Computed values

When W (Im-3m) is measured, the bulk modulus is 299 GPa (single crystal, from elastic constants). Within PBE, α-wolfram is found to have a bulk modulus B$_0$ of 304 GPa.
When bulk LiTaO3 (R3c) is measured, the band gap is 4.7 eV. the ferroelectric lithium metatantalate(11$\bar{2}$0) surface (10.4 Å thick layer) was studied in r²SCAN, where its theoretical band gap equals 4.02 eV.